First-principles data

intermetallic Mg3Ir2Ga7 (No. 15), Ir-193 Mossbauer data; DFT (r2SCAN); isomeric shift of iridium referred to Ir metal: -0.08 mm/s